## Ta2MoN5 (P321)
r2SCAN meta-GGA results
calculated band gap Eg: 0.00 eV

## Ba4Tc3O12 (R-3m)
r2SCAN meta-GGA results
calculated smallest direct gap: 0.32 eV

## monoclinic CoSb2Te5 (C2/m)
r2SCAN+rVV10 results
net magnetic moment μ: 0.00 Bohr magnetons per atom

## orthorhombic FeSc3O6 (Pna21)
r2SCAN+U results
theoretical density: 3.98 g/cc
energy relative to the most stable decomposition products: 47 meV/atom

## β1-Ni3Si
r2SCAN meta-GGA results
modulus of elasticity in shear: 117 GPa
elastic modulus (E): 303 GPa
measured: Young's modulus 139.3 GPa

## tetragonal Zn4As2Se (P-4m2)
r2SCAN+rVV10 results
V/N: 20.6 Å³/atom

## monoclinic Sc4Si3 (C2/c)
PET-OMat, harmonic, on a structure that the potential relaxed and DFT didn't results
MLIP-predicted lowest ω_opt(Γ) (< 0 if imaginary): 38 1/cm
ML-potential frequency of the top Gamma-point phonon excluding the LO shift: 377 1/cm
minimum phonon frequency over cell-doubling q-points with a machine-learned interatomic potential (negative values denote imaginary frequencies): 19 1/cm
MLIP minimum phonon frequency ω_min (negative if imaginary, otherwise 0): 0 1/cm
maximum phonon frequency (machine-learning potential): 378 1/cm
average phonon frequency from a machine-learning interatomic potential: 216 1/cm

## tetragonal ZnSeBr4 (I-4)
r2SCAN meta-GGA results
theoretical density: 4.23 g/cc
energy relative to the most stable decomposition products: 86 meV/atom
cohesive energy (E_coh): 2.06 eV atom⁻¹